r2SCAN ΔSCF on r2SCAN+rVV10 geometries run on wurtzite (B4) ZnO with a bare (10-10) surface, surface Zn atom (bonded to 3 O, and to O of the adsorbate; level with the adsorbate-free surface's top heavy atom) beside reacted acetic acid (split into C2H3O2 (on Zn) and H (on O)), surface coverage 0.75 nm⁻² (remark: its calibration, in a metal, may not carry over; other products may be lower) finished: Zn 2p3/2 BE (vs. E_vac of the adsorbate-free surface, one-point calibration to experiment) = 1026.68 eV